DFT results

1. MnCoNi6 (P4/mmm), +4.5% biaxial strain in the (001) plane, other dimensions held: PBE density of states within about 0.2 eV of the Fermi energy 1.218 states/eV per atom, DOS spin polarization near EF -69.09 %, maximum atom-resolved spin moment 3.510 μ_B, E(ε) − E(0) 51.27 meV atom⁻¹, average in-plane stress (tensile positive) 14.55 GPa
2. SnGeS2Se2, sheet, +1% uniaxial strain along a shortest lattice vector: r²SCAN a 3.671 Å, cell length b 6.280 Å, mean NN distance 2.520 Å, thickness t measured between outermost atomic centres 3.155 Å, shortest Ge–X distance (X in the first shell) 2.493 Å, d_max from Ge to its first coordination shell 2.542 Å